Simulation summary

DFT-PBE gives BiS2 in C2/m a min. internuclear distance of 2.078 Å.
DFT-PBEsol predicts that orthorhombic PtNiZn$_{2}$ in #47 has a lowest zone-center optical phonon frequency (negative if imaginary) of 117.0 1/cm.
DFT-PBE gives trigonal LiCuSn$_{2}$ in #164 an average volume per atom of 21 Å³ per atom.
DFT-PBE gives Sn substituting for In in alpha-LiFeO2-type LiInO$_{2}$ (on 1 of 8 sublattice sites) a lattice constant a of 4.371 Å, a lattice parameter c of 9.707 Å, an average nearest-neighbor distance at the 6-coordinate dopant site of 2.136 Å and a ΔV$_{atom}$/V$_{atom}$ of 1.805 %.
DFT-PBE predicts that the (100) tetragonal ZrGeO$_{4}$ surface in #119 (thickness t = 5.7 Å) has an ionization potential of 6.3 eV.
DFT-PBE predicts that the (11-20) trigonal ordered InP$_{0.5}$Sb$_{0.5}$ surface in #156 (thickness t = 8.7 Å) (remark: doubtful: it includes the strain energy of another functional's geometry) has a surface energy γ of 0.3 J/m².
DFT-PBEsol predicts that the (100) rutile GeO$_{2}$ surface in #136 (thickness t = 13.3 Å) has a conduction band minimum below the vacuum level of 6.3 eV.
DFT (LDA) gives the (110) surface of zinc-blende GaN in F-43m (8.0 Å film) (remark: doubtful: it includes the strain energy of another functional's geometry) a surface energy γ of 2.1 J/m².
DFT-PBEsol predicts that rhombohedral ordered Sn$_{0.25}$Si$_{0.75}$ in #160 has a calculated energy gap between occupied and unoccupied states of 0.067 eV.
MACE-MPA-0 (machine-learned potential) gives HfC in Immm an average volume per atom of 13 Å³ per atom.
LDA+SOC gives a (110) film of HgSe (about 9 Å thick, with Te for the outermost Se) a calculated E$_{gap}$ of 0.4 eV.
DFT-PBE predicts that the (001) tetragonal Nb$_{5}$Sb$_{4}$ surface in #87 (thickness t = 7.1 Å) has a mean nearest-neighbour (NN) spacing of 2.772 Å, a slab thickness between the outermost nuclei of 5.887 Å and a min. internuclear distance of 2.750 Å.
rev-vdW-DF2 predicts that the (110) surface of Ti2CuAl in Pmmm (4.6 Å film) has a WF of 4.6 eV.
DFT-PBE predicts that monoclinic ordered Ga$_{0.5}$Al$_{0.5}$N in #8 has a calculated smallest direct gap of 2.778 eV.
DFT-PBEsol predicts that orthorhombic RhAl$_{5}$ in #38 has a near-Fermi-level density of states (DOS, window half-width ≈ 0.4 eV) of 0.384 states/eV per atom.
DFT-PBE gives the (001) orthorhombic CaGe surface in #63 (thickness t = 3.9 Å) a WF of 2.9 eV.
DFT-PBEsol predicts that the (11-20) surface of InGaP2 in P3m1 (4.0 Å film) has an ionization potential of 5.6 eV.
DFT-PBE predicts that the (100) tetragonal Ni$_{3}$Fe surface in #139 (thickness t = 3.5 Å) has a total magnetic moment per atom of 1.3 μ_B/atom.
PBE+D3(BJ) predicts that a nanosheet of trigonal ordered In$_{0.5}$Ga$_{0.5}$Se$_{0.5}$Te$_{0.5}$ in #156 (1L) (remark: doubtful) has an ionization potential of 4.9 eV.
rev-vdW-DF2 gives neutral antisite W on the Se sublattice (next to 3 Mo) in trigonal ordered W$_{0.5}$Mo$_{0.5}$SeTe in #156 (24-atom supercell, elemental reference states) a defect formation enthalpy ΔH$_{f}$ of 5.2 eV.
WC predicts that monoclinic PtIr$_{3}$Ge$_{2}$Si$_{2}$ in #6 (remark: doubtful: it includes the strain energy of another functional's geometry) has an E$_{f}$ of -0.6 eV per atom.
DFT-r2SCAN predicts that the (001) tetragonal AgCu surface in #129 (thickness t = 21.5 Å) has a near-Fermi-level density of states (DOS, window half-width ≈ 0.2 eV) of 0.280 states/eV per atom.
DFT-PBEsol gives the (110) monoclinic ordered Ge$_{0.75}$Sn$_{0.25}$ surface in #12 (8.0 Å thick hydrogen-passivated film) a conduction band minimum below the vacuum level of 3.6 eV.
DFT-PBE gives Ga substituting for Sn in tetragonal SnF$_{2}$ in #92 (on 1 of 8 sublattice sites) a total spin magnetic moment of the cell of 0.999 μB and a maximum local spin moment of 0.419 μB.